| formula | case | theory | remark | result |
|---|---|---|---|---|
| the reaction Ir(MeCp)(cod)* → Ir(cyclo[CCH2CH2CHCHCH2CH2CH])(MeCp)* + H* on Ir(211) precovered with 1.1 (MeCp) per nm² | 1.82 nm² cell, cod: 1,5-cyclooctadiene | harmonic transition-state theory on RPBE//rev-vdW-DF2 | an adsorbate's ring lies on the surface, and has nearly left its metal; may be too fast, as any rise to the separated fragments isn't counted | log10 of the forward rate constant in s⁻¹ (200 °C) 8.5; log10 of the forward rate constant in s⁻¹ (300 °C) 9.2; log10 of the forward rate constant in s⁻¹ (400 °C) 9.8 |
| the reaction HCOOH* → COOH* + H* on Ru(0001) precovered with 1.9 chd per nm² | 1.59 nm² cell, chd: 1,3-cyclohexadiene | harmonic transition-state theory on rev-vdW-DF2 | this method missed its lab check on clean surfaces' barriers | log10 of the forward rate constant in s⁻¹ (200 °C) 10.7; log10 of the forward rate constant in s⁻¹ (300 °C) 11.1; log10 of the forward rate constant in s⁻¹ (400 °C) 11.3; log10 of the backward rate constant in s⁻¹ (300 °C, per site at unit coverages) 4.1 |
| the reaction HCOOH* → HCO* + OH* on Mo(110) precovered with 6.2 O per nm² | 1.12 nm² cell | harmonic transition-state theory on optB88-vdW//rev-vdW-DF2 | the same calculation in rev-vdW-DF2 missed its lab check on clean surfaces' barriers; the layer rearranges into a higher form than its reference, and a lower one may exist | log10 of the forward rate constant in s⁻¹ (200 °C) 10.4; log10 of the forward rate constant in s⁻¹ (300 °C) 11.0; log10 of the forward rate constant in s⁻¹ (400 °C) 11.3; log10 of the backward rate constant in s⁻¹ (300 °C, per site at unit coverages) -1.1 |
| Rh(cyclo[CCHCHCHCH])(cod)* dissociation on Rh(111) (yielding Rh(cod)* + cyclo[CCHCHCHCH]*) | cod: 1,5-cyclooctadiene | harmonic transition-state theory on rev-vdW-DF2 | this method missed its lab check on barriers; an adsorbate's ring lies on the surface, and has nearly left its metal | log10 of the forward rate constant in s⁻¹ (200 °C) 5.7; log10 of the forward rate constant in s⁻¹ (300 °C) 7.0; log10 of the forward rate constant in s⁻¹ (400 °C) 7.9 |